Computed values

w-AlN, Ti replacing Al paired with Ca replacing Al, charge -1, spin 1/2, about Cs symmetry, nucleus: Ca with 5 N at 2.18 to 2.93 Å, part of the defect, 3.11 Å from the atom with the most spin by HSE06 (remark: the isotropic part lacks core polarization) => principal ⁴³Ca hyperfine value (smallest in size) 0.21 MHz, principal ⁴³Ca hyperfine value (middle in size) -0.23 MHz, principal ⁴³Ca hyperfine value (largest in size) 0.53 MHz